First-principles data

## rhodium aluminide (space group Pm3̄m), S interstitial, H₂S and H₂ partial pressures of 1 bar each, compound formation neglected
PBEsol on rescaled r²SCAN geometries results
remark: not checked against measurements; the small cell strains the interstitial, raising its energy
base-10 logarithm of the solid solubility of sulfur at 100 °C in atoms per matrix atom: -75.5
base-10 logarithm of the solid solubility of sulfur at 400 °C in atoms per matrix atom: -42.8
base-10 logarithm of the solid solubility of sulfur at 800 °C in atoms per matrix atom: -27.5

## titanium (space group P6₃/mmc), S interstitial, H₂S and H₂ partial pressures of 1 bar each, compound formation neglected
r²SCAN results
remark: not checked against measurements; beyond the dilute limit, so only a formal value
base-10 logarithm of the solid solubility of sulfur at 100 °C in atoms per matrix atom: 22.5
base-10 logarithm of the solid solubility of sulfur at 400 °C in atoms per matrix atom: 11.2
base-10 logarithm of the solid solubility of sulfur at 800 °C in atoms per matrix atom: 6.1